r2SCAN on r2SCAN+rVV10 geometries predicts that a surface Hf atom (bonded to 6 O, and to Cl of the adsorbate; 1.6 Å below the adsorbate-free surface's top heavy atom; one of 2 alike) beside intact adsorbed AlMeCl2 on hydroxylated monoclinic HfO2(-111) surface (2.3 terminal OH/nm², 2.3 bridging OH/nm²) (θ = 0.76 nm⁻²) (remark: a bond of the surface opens) has a ground-state QTAIM charge of Hf of 2.64 e, a Hf Bader charge (core-hole state, incl. hole charge) of 2.77 e and a CLS_max − CLS_min for Hf 4f7/2 over like atoms (initial state) of 0.22 eV.